{"compound": "gas-phase dissociation CuCl(SMe2)⁻ (rearranged) → CuCl⁻ + Me2S", "method": "ωB97M-V//ωB97X-D3(BJ)", "remark": "not checked against measurements; the double hybrid and the other functionals disagree", "dissociation energy at 0 K [eV]": 1.49}
{"compound": "the gas-phase dissociation RhCp(CO)(PF3)⁻ → RhCp(CO)⁻ + PF3", "method": "ωB97M-V//ωB97X-D3(BJ)", "remark": "not checked against measurements", "dissociation energy at 0 K [eV]": 1.54}
{"compound": "gas-phase dissociation ZnH(OiPr)⁺ → ZnH⁺ + OiPr", "method": "ωB97M-V//ωB97X-D3(BJ)", "remark": "not checked against measurements", "dissociation energy at 0 K [eV]": 2.59}
{"compound": "the gas-phase dissociation SnEtCl2⁺ → SnCl2⁺ + C2H5", "method": "ωB97M-V//ωB97X-D3(BJ)", "remark": "not checked against measurements", "dissociation energy at 0 K [eV]": 3.14}